Simulation summary

formula, system, method, remark, "ΔE‡_overall, largest rise from any state to a subsequent one, desorption step included [eV]"
amorphous SiO2 with 4.1 OH per nm², "reaction O-H* + O-SiH2(NHtBu)* → (O)2SiH2* + tBuNH2 (later ligand exchange; following O-H* + SiH2(NHtBu)2 → O-SiH2(NHtBu)* + tBuNH2; the grafted Si is bonded to one O of the surface), 1.45 nm² cell", HSE06-D3(BJ)//r2SCAN+rVV10, "r2SCAN+rVV10 missed its lab check on barriers; may be largely strain; one patch of a glass that a learned potential made; the path ends above the lowest product, and the step's own rise may be far lower", 0.92